DFT results

[PET-MAD, by heating in classical dynamics] CsTaWO₆ in Ima2, No. 46, temperature: 1200: temperature of the first symmetry change of the time-averaged structure in molecular dynamics with a universal interatomic potential = 712 K